First-principles data

| Crystal | System | Method | Remark | Result |
|---|---|---|---|---|
| P-4m2 HgCdTe2(100) [zincblende (110)] on Pmn21 AgCd2GaS4(100) | - | r²SCAN+rVV10 with HSE06 band edges | - | ΔE_v (HgCdTe₂ relative to AgCd₂GaS₄) 1.08 eV; ΔE_c (HgCdTe₂ relative to AgCd₂GaS₄) -0.71 eV |
| Pmc21 AlGaN2(110) [wurtzite (10-10)] on I4/mcm RbN3(100) | - | r²SCAN+rVV10 with HSE06 band edges | - | ΔE_v (AlGaN₂ relative to RbN₃) 1.24 eV; ΔE_c (AlGaN₂ relative to RbN₃) 0.07 eV |
| Se in place of As at the interface of In0.25Ga0.75As on GaAs(001) | 0.78×10¹⁴ per cm² | r2SCAN meta-GGA | - | E_seg (relative to bulk GaAs) -0.14 eV; E_seg (relative to bulk In₀.₂₅Ga₀.₇₅As) 0.06 eV |
| Er3Si5 on Si(111), with segregated Ga | - | r²SCAN with HSE06 band edges | this method failed its lab check; 4f levels left out | n-type SBH 0.68 eV; p-type SBH 0.44 eV |
| Si₃Ge covered by La₀.₇Zr₀.₃O₁.₆₅ | - | r2SCAN meta-GGA | a learned potential made the glass; this method failed its lab check | density of the insulating layer 5.916 g/cm^3; optical dielectric constant of the insulator 4.278 |
| Sn in place of Ge or Si at the interface of Si0.75Ge0.25 on Si(001) | 1.69×10¹⁴ per cm² | HSE06 hybrid DFT | the alloy is an ordered stand-in | segregation energy from bulk Si -0.02 eV; E_seg (relative to bulk Si₀.₇₅Ge₀.₂₅) 0.00 eV; impurity energy in bulk Si₀.₇₅Ge₀.₂₅ relative to bulk silicon -0.02 eV; change in the band offsets of Si₀.₇₅Ge₀.₂₅ relative to Si 0.00 eV |
| cubic YH₂(110)/cubic RbF(100) | - | r²SCAN+rVV10 with HSE06 band edges | this method failed a lab check: a barrier's change between two metals on one substrate | n-type SBH 0.26 eV; p-type SBH 7.48 eV |
| NiAl(110)/1L BiOI contact | - | r²SCAN+rVV10 with HSE06 band edges | this method failed a lab check: a barrier's change between two contacts, against spectra | p-type SBH 2.24 eV |
| rhombohedral RbDyO₂(0001)/tetragonal Bi₂O₂Te(101) heterojunction | - | r²SCAN+rVV10 with HSE06 band edges | 4f levels left out | ΔE_v (RbDyO₂ relative to Bi₂O₂Te) 0.16 eV |
| substitutional In impurity (Ge or Si site) at the Ge-on-Si(110) interface | 1.59 x 10^14 cm^-2 | HSE06 hybrid DFT | - | segregation energy from bulk Si -0.44 eV; segregation energy from bulk Ge 0.04 eV; partition energy ΔE_part (in Ge relative to in Si) -0.48 eV |
| tetragonal PtS(101)/cubic GaN(110) heterojunction | - | r²SCAN+rVV10 with HSE06 band edges | - | ΔE_v (PtS relative to GaN) 0.87 eV; ΔE_c (PtS relative to GaN) -0.56 eV |
| TiAl2 on H-terminated diamond(110) | - | r2SCAN meta-GGA | - | specific interface energy γ_i 0.89 J/m² |
| Cu(111) on TaSi2(11−21) (C40 structure) | - | r²SCAN+rVV10 | - | ideal work of separation 3.26 J/m²; work of adhesion (capped at twice the metal surface energy) 3.26 J/m²; contact angle 41 deg; interfacial separation 1.85 angstrom |
| cubic LaTe(100) on cubic Rb₃AuO(110) | - | r²SCAN+rVV10 | - | shortest interatomic distance across the interface 2.00 angstrom; potential step due to the interface dipole 1.92 eV |
| 4H-SiC covered by Zr₀.₇Sc₀.₃O₁.₈₅ | - | dielectric-dependent PBE0 | a learned potential made the glass | calculated E_g (insulator) 5.686 eV |
| tetragonal ZrS(001) on t-HfO₂(001) | - | r²SCAN+rVV10 | - | shortest interatomic distance across the interface 2.22 angstrom; potential step due to the interface dipole -0.41 eV |